Simulation summary

HISS run on Ge dangling bond (backed by three Si) with added OH near the interface of SiO2 on relaxed Si0.75Ge0.25(001), Si0.75Ge0.25 side of interface 2, d = 0.6 Å (remark: one site in one model; shallow levels aren't counted; a lower structure may be missing) finished: charge state stable throughout the band gap of Si0.75Ge0.25 = 0.00 e